First-principles data

r2SCAN predicts that Nb2BiScBa2O9 (Cmmm, no. 65) has a N(E) within ~0.4 eV of E_F of 0.373 states/eV per atom.

PBEsol gives VRhCo4S8 (R3m, no. 160) (remark: doubtful: the average over energy may be far from the value at the Fermi level itself, and can even change the other way) a N(E) within ~0.4 eV of E_F of 0.654 states/eV per atom.

PBEsol predicts that FeMn5Pt6 (C2/m, no. 12) (cell parameters taken from Ni6Mn5Fe) (remark: doubtful) has a N(E) within ~0.4 eV of E_F of 1.096 states/eV per atom, a spin polarization around the Fermi energy of 3.80 % and a maximum local spin moment of 0.963 μ_B.

SCAN gives Al3Sc9N2 (P-3m1, no. 164) ((0001) plane strained biaxially by +3%) a N(E) within ~0.4 eV of E_F of 0.801 states/eV per atom.